tetragonal In₂SnTe in I-42d / HSE06 with spin-orbit coupling where it matters, averaged at 300 K, over all directions / mean hole mass in HSE06: 0.49 mₑ
tetragonal ZnIn₂SnP₄ in I-42m / HSE06 with spin-orbit coupling where it matters, averaged at 300 K, over all directions / mean hole mass in HSE06: 0.53 mₑ
Tl2Hg3Te4 in C2/c / HSE06 with spin-orbit coupling where it matters, averaged at 300 K, over all directions / mean hole mass in HSE06: 0.41 mₑ
monoclinic Cu₂MgSiSe₃S in Cm / HSE06 with spin-orbit coupling where it matters, averaged at 300 K, over all directions / mean hole mass in HSE06: 0.83 mₑ